{"formula": "PtAu", "sg": "P4/mmm", "xc": "DFT (PBEsol)", "transverse sound velocity vt of the polycrystalline aggregate [km s⁻¹]": 1.423, "θD from elastic constants [K]": 190.9}
{"formula": "trigonal ordered In0.5Al0.5P", "sg": "No. 156", "xc": "DFT (PBEsol)", "transverse sound velocity vt of the polycrystalline aggregate [km s⁻¹]": 3.159, "θD from elastic constants [K]": 370.0}
{"formula": "trigonal AlBP2", "sg": "No. 156", "case": "under uniaxial strain of -1.5% in the [1-100] direction", "xc": "DFT (PBEsol)", "transverse sound velocity vt of the polycrystalline aggregate [km s⁻¹]": 5.244, "θD from elastic constants [K]": 692.2}
{"formula": "trigonal AlBPSb", "sg": "No. 156", "case": "under uniaxial strain of +1.6% in the [0001] direction", "xc": "DFT (PBEsol)", "transverse sound velocity vt of the polycrystalline aggregate [km s⁻¹]": 3.799, "θD from elastic constants [K]": 465.0}
{"formula": "monoclinic Ba2AlGaSi2H2", "sg": "No. 8", "xc": "PET-OMAD-S (machine-learned potential)", "transverse sound velocity vt of the polycrystalline aggregate [km s⁻¹]": 2.876, "θD from elastic constants [K]": 347.3}
{"formula": "Mg6BiSb3", "sg": "Cm", "xc": "DFT (PBEsol)", "transverse sound velocity vt of the polycrystalline aggregate [km s⁻¹]": 2.020, "θD from elastic constants [K]": 226.5}
{"formula": "SrAg3", "sg": "Pm-3m", "xc": "DFT (PBEsol)", "transverse sound velocity vt of the polycrystalline aggregate [km s⁻¹]": 1.145, "θD from elastic constants [K]": 137.8}
{"formula": "rhombohedral ZrTi2B6", "sg": "No. 166", "xc": "DFT (PBEsol)", "transverse sound velocity vt of the polycrystalline aggregate [km s⁻¹]": 7.001, "θD from elastic constants [K]": 1098}
{"formula": "Rb6Te2Se", "sg": "Immm", "xc": "PET-OMAD-S (machine-learned potential)", "transverse sound velocity vt of the polycrystalline aggregate [km s⁻¹]": 1.401, "θD from elastic constants [K]": 128.9}
{"formula": "B4 zinc oxide", "case": "biaxial ε∥ = +1.2%, (0001) plane", "xc": "DFT (PBEsol)", "transverse sound velocity vt of the polycrystalline aggregate [km s⁻¹]": 2.670, "θD from elastic constants [K]": 392.1, "expt.": "unstrained ZnO (P63mc): transverse speed of sound = 2945 m/s (single crystal, thickness shear mode); unstrained ZnO (wurtzite, P63mc): Debye temperature = 416 K (extrapolated to 0 K)"}
{"formula": "zinc-blende GaAs", "sg": "F-43m", "case": "-1.5% uniaxial strain along [110]", "xc": "DFT (PBEsol)", "transverse sound velocity vt of the polycrystalline aggregate [km s⁻¹]": 2.848, "θD from elastic constants [K]": 333.4, "expt.": "unstrained GaAs (F-43m): transverse speed of sound = 3.35 km/s (single crystal, 300 K, piezoelectrically active shear mode); unstrained GaAs (zincblende, F-43m): Debye temperature = 344 K (300 K)"}
{"formula": "rhombohedral Y2LuB6", "sg": "No. 166", "xc": "PET-OMAD-S (machine-learned potential)", "transverse sound velocity vt of the polycrystalline aggregate [km s⁻¹]": 4.651, "θD from elastic constants [K]": 675.0}
{"formula": "tetragonal ordered K0.5Li0.5Br", "sg": "No. 123", "xc": "DFT (PBEsol)", "transverse sound velocity vt of the polycrystalline aggregate [km s⁻¹]": 1.882, "θD from elastic constants [K]": 203.6}
{"formula": "Mg4Ag4Sb3As", "sg": "P-43m", "xc": "PET-OMAD-S (machine-learned potential)", "transverse sound velocity vt of the polycrystalline aggregate [km s⁻¹]": 1.366, "θD from elastic constants [K]": 164.9}
{"formula": "cubic ordered Sc0.75In0.25N", "sg": "No. 221", "xc": "DFT (PBEsol)", "transverse sound velocity vt of the polycrystalline aggregate [km s⁻¹]": 5.050, "θD from elastic constants [K]": 735.4}
{"formula": "hexagonal zinc sulfide", "case": "under uniaxial strain of +0.5% in the [0001] direction", "xc": "DFT (PBEsol)", "transverse sound velocity vt of the polycrystalline aggregate [km s⁻¹]": 2.841, "θD from elastic constants [K]": 353.2, "expt.": "unstrained ZnS (cubic, F-43m): Debye temperature = 315 K (300 K); unstrained ZnS (sphalerite, F-43m): transverse speed of sound = 2.56 km/s"}